{"formula": "clean (0001) face of Al2O3 in the alpha phase", "case": "surface Al atom (bonded to 5 O; 1.5 Å below the adsorbate-free surface's top heavy atom) beside intact adsorbed WF6, coverage 0.73 per nm²", "xc": "r²SCAN on r²SCAN+rVV10 geometries", "remark": "partly dissociated, with a bond stretched by over 18%; at best metastable, as a reacted form is lower; a bond of the surface opens", "Bader effective charge of aluminum in the ground state [e]": 2.50, "Q_Bader of Al (final state, incl. core-hole charge) [e]": 2.96}
{"formula": "wurtzite AlN", "sg": "P6_3mc, No. 186", "case": "tin substituting for aluminum, charge -1, atom: Al with 5 N at 1.95 to 2.04 Å, 4.7 Å from the defect", "xc": "r2SCAN", "ground-state partial charge on aluminum from Bader analysis [e]": 2.42, "defect-induced change in the Bader charge on aluminum [e]": 0.02}